DFT results

rVV10 run on hexagonal Al2C [P63/mmc] finished: near-Fermi-level density of states (DOS, window half-width ≈ 0.4 eV) = 0.051 states/eV per atom
BEEF-vdW run on triclinic V3W3Mo [P-1], Fe replacing Mo (Fe_Mo), sublattice concentration 1/4 finished: near-Fermi-level density of states (DOS, window half-width ≈ 0.4 eV) = 0.714 states/eV per atom